Simulation summary

Task: estimate the rev-vdW-DF2 result for a neutral fluorine vacancy (VF) (next to 1 Sn) in t-BaSnF4 (calculated in a cell of 24 atoms) (remark: doubtful).
Answer: net spin magnetic moment per cell 0.333 μB and largest local spin magnetic moment μ_spin 0.049 μB

Q: What does GGA-PBE give for Sn7Si (P-43m)?
A: The enthalpy of mixing ΔH_mix with respect to pure Fd-3m silicon and Fd-3m tin is 61.70 meV per atom.